| Formula | Symmetry | Case | Theory | Remark | Result |
|---|---|---|---|---|---|
| rhodium metal | Fm-3m, cubic | free-standing (111) nanofilm (thickness 1.76 nm), slab of 8 atomic layers, ordered O adlayer (8 atoms/nm²) on the top surface, 300 K, transport along [10-1] | RPBE on rescaled r²SCAN geometries | not checked against measurements; functionals differ widely on its moments; for the clean film: the relaxation wasn't fully converged | ratio to the clean film's ballistic conductance (along the same crystal direction) 0.856 |
| gaseous IrMe⁻ | - | doublet, anion of: methyliridium | ωB97X-D3(BJ) | - | Ir-C distance 1.991 Å |
| interstitial F at the metastable form of the coincidence interface of tetragonal MoSi2(110) with O-terminated α-quartz SiO2(0001) | - | one solute atom per 1.59 nm², matched at 9:7 surface cells, rotated by 19°, SiO2 strained by 4.4% and 4% | RPBE | not checked against measurements; an idealized interface, with no sites tried inside the SiO2; the partner has distorted; the clean interface may be only metastable | segregation energy from an interstitial site in bulk MoSi2 (negative if bound) (most stable site) -6.68 eV |
| TiN(111) covered by a complete O layer continuing the N sublattice, with H on one third of the O atoms | - | pyridine adsorbed, 10 Pa gas pressure, 0.93 nm² cell | transition-state theory on rev-vdW-DF2//r²SCAN+rVV10 | not checked against measurements | log10 of the equilibrium fractional coverage by the intact molecule, ignoring reactions (250 °C) -5.4 |